Calculated properties

copper ferrite (CuFe2O4) in R3m, #160 by r2SCAN+U -> D_calc 5.37 g/cc, energy above the convex hull of competing phases 68 meV/atom, electronic DOS g(EF) 0.07 per eV per atom; vs observed: CuFe2O4 (spinel): density 5.28 g/cm³ (X-ray density)
KCo2Se2 in Pnma, #62 by r2SCAN+rVV10 -> D_calc 5.17 g/cc, energy above the convex hull of competing phases 122 meV/atom, energy of cohesion 3.76 eV per atom, electronic DOS g(EF) 0.23 per eV per atom